Calculated properties

According to LDA, a (110)-oriented slab of MnBiO4 (ca. 8 Å thick, in the ordered crystal's own setting, outermost O sites occupied by S) has a net magnetic moment of 0.33 μB/atom.
At the PBEsol level, MnAu5Cu (No. 123) shows a density of states within about 0.4 eV of the Fermi level of 0.327 states/eV per atom and a largest spin moment on one atom of 4.228 μB.
According to HSE06, LaAg3Sb2 (No. 164) has a calculated band gap of 0.15 eV.
At the rev-vdW-DF2 level, a neutral Ge-site vacancy (V_{Ge}) (next to 8 Ni) in CoNi6Ge4 (No. 156) (33-site supercell) shows a density of states within about 0.4 eV of the Fermi level of 0.647 states/eV per atom.
At the PET-OMat-S (machine-learned potential) level, a neutral Zn-site vacancy (V_{Zn}) in Sc4IrCu2Zn (No. 166) (32-atom supercell, elemental reference states) shows a formation energy of 1.31 eV.
According to PBEsol, the (110) face of dizinc stannate (No. 65) (4.8 Å thick) has an ionization energy of 6.24 eV. When Zn2SnO4 (Fd-3m) is measured, the ionisation energy is 7.94 eV.
At the HSE06 level, a substitutional Li impurity at the Ti site (Li_{Ti}) (3-fold site) in epsilon-titanium(II) oxide (on 1 of 18 sublattice sites) shows a substitution energy of 1.87 eV.
According to LDA, the (110) face of WSi (No. 129) (11.2 Å thick) has a density of states within about 0.2 eV of the Fermi level of 0.465 states/eV per atom.
According to PBEsol, a neutral Mg-on-Al antisite defect (Mg_{Al}) in Mg3RhAl3Si2 (No. 157) (54-atom supercell, elemental reference states) has a formation energy of 0.60 eV.
At the r²SCAN level, a neutral Cd-site vacancy (V_{Cd}) in ordered RbMg0.5Cd0.5F3 (No. 123) (40-atom supercell, elemental reference states) shows a formation energy of 8.61 eV.
According to HSE06, a (001) film of Mo (about 8 Å thick) has a calculated band gap of 0.00 eV.
According to vdW-DF-cx, a substitutional Hf impurity at the Lu site (Hf_{Lu}) (site 2 of 2) in X1-lutetium orthosilicate (on 1 of 8 sublattice sites) (remark: doubtful: differences from other cells or methods may come from unequal k-meshes, smearings or other settings) has a largest spin moment on one atom of 0.519 μB.
At the r²SCAN level, GdCuGe (No. 194) shows a formation energy of -0.72 eV/atom.
According to r²SCAN, Mn substituting for Fe in Sc6FeTe2 (P-62m) (25% Mn) has a density of states within about 0.4 eV of the Fermi level of 0.912 states/eV per atom.
According to r²SCAN, the (110) face of NiZnAl4 (No. 141) (6.1 Å thick) has a density of states within about 0.2 eV of the Fermi level of 0.462 states/eV per atom.
At the PBEsol level, Co5Cu2Al7 (No. 123) shows a formation energy of -0.51 eV/atom.
At the BEEF-vdW level, Ge substituting for Al (site 2 of 2) in Ti4CuAl3 (P4/mmm) (1 in 12) (remark: doubtful: it includes the strain energy of another functional's geometry) shows a substitution energy of -0.09 eV.
At the HSE06 level, HfSn2GeO8 (No. 71) shows a calculated band gap of 3.30 eV.
According to r²SCAN, the (110) face of NaO2Cl (No. 15) (12.9 Å thick) has a surface energy of 0.19 J/m2.
At the r²SCAN+rVV10 level, the (100) face of CsHO (No. 62) (8.8 Å thick) shows an electron affinity of 0.50 eV.
According to HISS, the (010) face of Ca3YZr2N6 (No. 12) (5.0 Å thick) has a calculated band gap of 0.00 eV.
At the r²SCAN level, the (010) face of BaMgO2 (No. 62) (8.7 Å thick) shows an ionization energy of 3.80 eV.
At the PET-OMAD-S (machine-learned potential) level, Pb4SnSe3TeS (No. 6) shows a shear modulus (Hill average) of 17.17 GPa, a Young's modulus (Hill average) of 44.61 GPa, a highest zone-centre vibration of the computed cell of 183.5 cm⁻¹, an energy of mixing from Pb4SnSe3Te2 and Pb4SnSe3S2 in the R3m structure of 16.38 meV/atom, a Poisson's ratio (Hill average) of 0.299 and a longitudinal speed of sound in a polycrystal of 2.773 km/s.
According to HSE06, a neutral Co-on-Al antisite defect (Co_{Al}) (next to 6 Al, 4 Co, 2 Ni and 2 Rh) in RhCo2Ni3Al6 (No. 38) (24-site supercell) has a spin polarisation near the Fermi level of 8.13 %, a net spin moment of the cell of 8.228 μB and a largest spin moment on one atom of 2.247 μB.
According to PBEsol, V4Cu3Ni (No. 42) has a formation energy of 0.03 eV/atom.
At the r²SCAN+SOC level, the (10-11) face of SrZn2 (No. 191) (14.2 Å thick) shows a work function of 2.58 eV.
At the PBEsol+D3 level, the (10-11) face of MgBe2N2 (No. 164) (11.4 Å thick) shows an electron affinity of 1.01 eV.
At the LC-ωPBE level, a neutral Ga-on-Y antisite (site 1 of 2) in YGaO3 (C2/c) (40-atom cell) shows a calculated widest gap near the Fermi level of 10.12 eV and a calculated gap between filled and empty levels of 10.12 eV.
At the PBEsol level, a neutral In-on-Ru antisite defect (In_{Ru}) in Y2RuIn3 (No. 194) (36-atom supercell, elemental reference states) shows a formation energy of 0.10 eV.
At the PET-OMat-S (machine-learned potential) level, Pt2Sn3 (No. 167) shows a formation energy of -0.45 eV/atom.
According to PET-OMat-S (machine-learned potential), a substitutional Cu impurity at the Rh site (Cu_{Rh}) in SrRhNiGa2 (No. 119) (on 1 of 5 sublattice sites) has a substitution energy of 1.11 eV.
According to PBEsol, a neutral Si-on-Ge antisite defect (Si_{Ge}) (site 8 of 8) in SnGe8Si3 (No. 6) (24-site supercell) has a calculated gap between filled and empty levels of 0.052 eV.